r²SCAN predicts that phosphorus on the silicon site complexed with titanium on the silicon site in β-trisilicon tetranitride (P63/m, No. 176) (charge +1, C1 symmetry, atom: the defect's P, with 4 N as neighbours) has a single-atom (Einstein) wavenumber (stiffest axis, with all other atoms held) of 671 cm-1, a single-atom (Einstein) wavenumber (middle axis, with all other atoms held) of 638 cm-1 and a single-atom (Einstein) wavenumber (softest axis, with all other atoms held) of 593 cm-1. scalar-relativistic ωB97M-V gives an isolated Cs⁰–Hg⁰ atom pair (lowest electronic state found, relative to the separate atoms) (remark: not checked against measurements) an interaction energy (2.6 Å apart) of 1.684 eV, an interaction energy (2.8 Å apart) of 1.033 eV, an interaction energy (3 Å apart) of 0.559 eV, an interaction energy (3.25 Å apart) of 0.222 eV, an interaction energy (3.5 Å apart) of 0.057 eV and an interaction energy (3.75 Å apart) of -0.016 eV. harmonic transition-state theory on rev-vdW-DF2 gives the reaction of adsorbed NH3 with adsorbed Cl to give adsorbed NH2 and adsorbed HCl on Al-terminated γ-TiAl(110) (remark: this method missed its lab check on barriers) a log10 of the backward rate constant in s⁻¹ (300 °C, per site at unit coverages) of 8.1. HSE06 ΔSCF predicts that an O atom (bonded to 2 Si at 1.64 to 1.67 Å with an angle of 120°; 1.5 Å from the defect's centre; 0.2 Å into the Si from the interface) at a Si vacancy (charge -1; spin moment 1 μB; 1.0 Å into the Si from the interface) in a stack of SiO2 on Si(110) (remark: atoms' shifts narrowly missed their lab check; one small model of the interface; the mean of any spin-split line; includes this model's interface dipole) has a core-level O 1s binding-energy shift (relative to the mean line inside the amorphous SiO2 without the defect) of -1.42 eV.